Simulation summary

formula  space group  case  method  remark  result
MoO2Br2 + cyclo-(NHSiH2NHSiH2) → MoO2(NHSiH2NHSiH2Br)Br transition state (gas phase)  -  singlet path; second reactant: a molecular model of a silazane ring of two Si; surface modeled: silicon nitride  ωB97X-D3(BJ)  -  abs(ν_imag) 47 cm^-1; net Hirshfeld charge on the first reactant moiety -0.01 e
YHg3  P63/mmc  r2SCAN structure  PBEsol + Boltzmann transport with a constant relaxation time  the same calculation in r2SCAN missed its lab check on Hall coefficients for a constant mean free path; the mean Hall coefficient's sign depends on the scattering that is assumed  low-field Hall coefficient R0 for H ∥ a at T = 295 K -1.57 ×10⁻¹⁰ m³/C; ordinary weak-field Hall coefficient at 295 K with the field along the c axis (negative for electron-like carriers) -0.048 ×10⁻¹⁰ m³/C; direction-averaged initial slope dρ_H/dB of the ordinary Hall resistivity at 295 K (negative if electron-like) -1.06 ×10⁻¹⁰ m³/C
substitutional vanadium (V on W) in free-standing 1L 2H-WS2  -  -  hybrid DFT (HSE06)  a hybrid suits the metal reservoir poorly; a lower bound, as the guest's own compounds aren't counted; not checked against measurements  neutral defect formation energy (W-rich, V from bcc V) 0.04 eV; neutral defect formation energy (S-rich, V from bcc V) -2.71 eV
reaction CN* → C* + N* on Si-terminated Mo5Si3(110)  -  -  rev-vdW-DF2  not checked against measurements  reaction energy for separately adsorbed reactants and products 0.07 eV
cristobalite-like germanium diselenide  I-42d  gallium atom occupying a germanium lattice site  r2SCAN+rVV10  -  number of unpaired electrons in the +1 charge state 0.0; number of unpaired electrons in the 0 charge state 1; number of unpaired electrons in the -1 charge state 0.0
amorphous In-Ga oxide (In:Ga = 2:1)  -  O atom (bonded to 2 In and 1 Ga; 2.77 Å from the defect) at interstitial H (charge -1; as H on metal; nearest metals In at 1.8 Å, In at 2.2 Å, Ga at 2.3 Å, In at 2.6 Å and Ga at 3.5 Å)  LAK on r2SCAN geometries  such values missed their lab check; a learned potential made the glass; usually not the lowest form at this charge; the sign means little, as η is near 1  oxygen-17 quadrupolar coupling C_Q -3.16 MHz
non-crystalline In-Zn oxide of metal composition In:Zn = 2:1  -  O atom (neighbours In at 2.19 Å (which has 6 O), Zn at 2.21 Å (4 O), In at 2.24 Å (5 O), In at 2.27 Å (6 O), In at 2.41 Å (4 O); 2.98 Å from the defect) at an O vacancy (charge +1; the missing O was bonded to 3 In and 1 Zn; nearest metals In at 1.8 Å, In at 2.2 Å, Zn at 2.2 Å, In at 2.8 Å and In at 3.6 Å)  HSE06 on r2SCAN geometries  a learned potential made the glass; it may ionize in a larger cell; this form is never the stable one in HSE06  spin-up minus spin-down s-electron count in the atomic PAW sphere 0.009 electrons; on-site p spin magnetisation within the PAW radius 0.057 electrons
Mo/o-Hf0.5Zr0.5O2/Mo stack in short circuit ((001)-oriented Pca2_1 film, (110)-oriented metal)  -  8 cation planes thick, ordered alloy, at -2% biaxial strain, bcc Mo strained to fit the film, abrupt single-domain model, polarization counted from cubic fluorite  r2SCAN+rVV10  this method missed its lab check; includes any change in the interface's bonding  Φn(P away from electrode) − Φn(P toward electrode) -0.08 eV; thick-film-scaled change in the interfacial barrier EC − EF on ferroelectric switching (P away from minus toward the electrode) -0.08 eV; effective charge-screening length l_eff -0.006 Å
amorphous In-Ga oxide (In:Ga = 1:1)  -  In atom (bonded to 7 O; to 6 O without the defect; 3.77 Å from the defect) at an O vacancy holding one H (charge +1; as H on metal; the missing O was bonded to 3 In and 1 Ga; nearest metals Ga at 1.9 Å, In at 2.2 Å, In at 2.5 Å, In at 2.8 Å and In at 3.2 Å)  DFT (r2SCAN)  not checked against measurements; a learned potential made the glass; without the cell's charged background, about 0.2 eV higher per unit of positive charge; with the core hole its sign may differ  initial-state In 1s core-level binding energy shift relative to the In average in the defect-free film 0.59 eV; initial-state ΔBE(In 1s) vs. the same atom without the defect 0.15 eV
underdense amorphous InGaZnO4 of density 5.53 g/cm³  -  In atom (neighbours O at 2.13, 2.13, 2.17, 2.19, 2.24 and 2.25 Å; nearest metal Ga at 3.10 Å; 5.23 Å from the defect) at an O vacancy (charge +1; the missing O was bonded to 1 In, 1 Ga and 1 Zn; nearest metals In at 2.3 Å, Zn at 2.3 Å, Ga at 2.6 Å, Zn at 3.2 Å and Zn at 3.4 Å)  DFT (r2SCAN)  a learned potential made the glass; it may ionize in a larger cell  spin-up minus spin-down s-electron count in the atomic PAW sphere 0.003 electrons; on-site p spin magnetisation within the PAW radius 0.000 electrons; on-site d spin population (PAW sphere) 0.000 electrons
amorphous InGaZnO_x (In/Ga/Zn molar ratio 1/1/4)  -  O atom (bonded to 1 In and 3 Zn; 3.99 Å from the defect) at an O vacancy (charge +2; the missing O was bonded to 1 In, 1 Ga and 1 Zn; nearest metals Ga at 1.9 Å, In at 2.1 Å, Zn at 2.3 Å, Zn at 3.2 Å and Zn at 3.3 Å)  DFT (r2SCAN)  such values missed their lab check; a learned potential made the glass; includes a lasting rearrangement of the glass  oxygen-17 quadrupolar coupling C_Q 3.10 MHz; EFG asymmetry parameter η 0.26
wurtzite GaN with Y on 50% of the cation sites  -  stress-free, one quasi-random Ga24Y24N48 cell  r2SCAN+rVV10  -  mean in-plane Born effective charge of Ga (plane normal to c) 2.72 e; mean Born effective charge of gallium parallel to the c axis 2.78 e; mean in-plane Born effective charge of Y (plane normal to c) 3.17 e; mean Born effective charge of yttrium parallel to the c axis 3.49 e; mean in-plane Born effective charge of N (plane normal to c) -2.94 e; mean Born effective charge of nitrogen parallel to the c axis -3.14 e
reaction Ti(CH3CH(CH3)O)N* → Ti(CH3CH(CH3)O)* + N* on N/Ti-terminated TiN(100)  -  -  rev-vdW-DF2  this method missed its lab check  Ea from the adsorbed reactant 3.26 eV
Co solute at the Σ5(310)[001] STGB in fcc Rh  -  one solute atom per 0.91 nm²  DFT (PBEsol)  only its sign in r2SCAN was checked against measurements  Rice-Wang strengthening energy per solute atom (positive = strengthening, negative = embrittling), solute left at its as-cleaved site 0.26 eV
SiMeCl3 adsorbed on bare Si(100), with buckled dimers (p(2×2))  -  coverage 0.85 per nm², intact  r2SCAN+rVV10  this method missed its lab check; at best metastable, as a reacted form is lower in r2SCAN+rVV10  E_ads (negative for stable adsorption) -0.48 eV
bare InP(110)  -  etch step *InF + F2(g) → *InF-F + F (on 1 P) (F2 splitting its F-F bond; once the site has reacted with 1 F2), 1.47 nm² cell  ωB97M-V//r2SCAN+rVV10  not checked against measurements; a barrierless path may exist; a higher saddle may lie on the way; a lower path may exist; the saddle covers only a later part of the step; the saddle covers only part of the step  reverse activation barrier, Ea,rev 0.09 eV
H2O2 + Zr(OH)3(OZrF(OH)2) → ZrF(OH)2(OOH) + Zr(OH)4 (in water)  -  undissociated molecules at 1 mol/L in pure water, no explicit solvent  LC-ωPBE-D3(BJ)/SMD//B3LYP-D4  checked against only a few measurements  ΔG at 25 °C 8.7 kJ/mol
electron-induced dipolar dissociation of gaseous RhClBr into Cl⁻ and RhBr⁺  -  -  r2SCAN-D4//ωB97X-D3(BJ)  not checked against measurements  reaction threshold energy from thermochemistry at 0 K 8.39 eV
a-Si3N4 with 4.3 NH2/nm² and 4.3 NH/nm²  -  etch step (*N)3Si(NH2) + HF(g) → (*N)2SiF(NH2) + *NH (HF breaking the Si-N back bond), at the Si that starts bonded to N at 1.72, N at 1.75, N at 1.77 and N at 1.77 Å, whose 1.77 Å bond breaks, 1.16 nm² cell  RPBE//r2SCAN+rVV10  r2SCAN+rVV10 missed its lab check on barriers; a higher saddle may lie on the way; its edge-sharing tetrahedra may be unusually reactive; one patch of a glass that a learned potential made; one site of one small amorphous model; the saddle covers only a later part of the step; the saddle covers only part of the step; the surface is metastable, as it has a lower form  reverse activation barrier 1.96 eV
Li + In system (two neutral atoms in free space)  -  lowest electronic state found, spin-unrestricted  scalar-relativistic r2SCAN  -  N↑ − N↓ at 0.8 Å separation 2; N↑ − N↓ at 0.9 Å separation 2; N↑ − N↓ at 1 Å separation 2; N↑ − N↓ at 1.1 Å separation 2; N↑ − N↓ at 1.2 Å separation 2; N↑ − N↓ at 1.3 Å separation 2
non-crystalline In-Zn oxide of metal composition In:Zn = 1:3  -  O atom (bonded to 2 In and 2 Zn; 3.64 Å from the defect) at an O vacancy (charge 0; the missing O was bonded to 1 In and 3 Zn; nearest metals Zn at 1.7 Å, In at 1.9 Å, Zn at 1.9 Å, Zn at 2.2 Å and Zn at 3.0 Å)  LAK on r2SCAN geometries  such values missed their lab check; a learned potential made the glass; it may ionize in a larger cell  oxygen-17 quadrupolar coupling C_Q 3.24 MHz
amorphous InGaZnO_x (In/Ga/Zn molar ratio 2/3/1)  -  Ga atom (neighbours O at 1.83, 1.86 and 1.89 Å; H at 1.62 Å; nearest metal Ga at 2.81 Å; 1.62 Å from the defect) at an O vacancy holding one H (charge -1; as H on metal; the missing O was bonded to 2 In, 1 Ga and 1 Zn; nearest metals In at 1.5 Å, In at 1.8 Å, In at 2.6 Å, In at 2.8 Å and Ga at 3.4 Å)  r2SCAN ΔSCF  not checked against measurements; a learned potential made the glass; metals trap two of the electrons, and in HSE06 such forms are almost never as stable as charge +1; without the cell's charged background, about 0.2 eV higher per unit of positive charge  XPS chemical shift ΔEb of the Ga 2p level relative to its mean in the defect-free film -0.20 eV
Zn-Hf co-doped wurtzite GaN with 8.33% Zn and 8.33% Hf on the cation sites  -  stress-free, one quasi-random Ga40Zn4Hf4N48 cell, uniform polarization reversal through the layered hexagonal structure  r2SCAN+rVV10  this method missed its lab check; real films switch at far lower fields  intrinsic coercive field from the maximum slope of the switching path, forward 31.3 MV/cm; ideal coercive field from the steepest point of the switching energy profile, backward 30.3 MV/cm
the reaction CH3C(O)CHC(CH2)O* + O* → CH2C(O)CHC(CH2)O* + OH* on Ru(0001)  -  -  RPBE//rev-vdW-DF2  the barrier may be too low, as DFT didn't follow the whole path  ΔE‡ from the separately adsorbed reactants 1.10 eV